First-principles data

hydroxylated m-HfO$_{2}$($\bar{1}$11) surface (OH coverage: 2.3 nm⁻² terminal, 2.3 nm⁻² bridging), band of the bend of CH bonded to two C and Ru (mixed with the C-C stretch of CH bonded to two C and Ru; the highest in wavenumber of 4 such; one mode per cell) at the reacting site after the step O-H* + Ru(EtCp)(dmpd) → O-Ru(EtCp)* + Hdmpd (dmpd = 2,4-dimethylpentadienyl), 1.3 nm² cell by r²SCAN+rVV10 (remark: not checked against measurements; the product may have lower forms) => IR band intensity per simulation cell (electric field along the surface normal) 0.0 km/mol
β-Si$_{3}$N$_{4}$(0001) surface terminated with 6.0 OH and 6.0 NH per nm², band of the antisymmetric C-H stretch of CH3 bonded to N (the lower in wavenumber of 2 such; 9 modes per cell) at the reacting site after the step O-H* + Hf(NMe2)4 → O-Hf(NMe2)3* + HNMe2, 1.5 nm² cell by PBEsol (remark: not checked against measurements; the product may have lower forms; rough, from few k-points) => infrared intensity per cell, sum of the two in-plane polarizations 200 km/mol
Al(111) (clean), band of the antisymmetric Al-N stretch of N bonded to two Al and two C (mixed with the skeletal bend at N bonded to two Al and two C; one mode per cell) at the reacting site after the step SiMe3* → SiMe2* + Me* (earlier: SiMe3(NMe2) dissociates at its bond to NMe2), 1.1 nm² cell by rev-vdW-DF2 (remark: not checked against measurements; the product may have lower forms) => IR band intensity per simulation cell (electric field along the surface normal) 0.6 km/mol
bare Si$_{0.25}$Ge$_{0.75}$(001)-2×1, band of the antisymmetric deformation of GeH3 bonded to Si (2 modes per cell) at the reacting site after the step GeH4(g) → GeH3* + H* (at the two atoms of one dimer (bare Si and bare Si)), 2.5 nm² cell by r²SCAN+rVV10 (remark: not checked against measurements; the product may have lower forms) => IR band intensity per simulation cell (electric field along the surface normal) 1.9 km/mol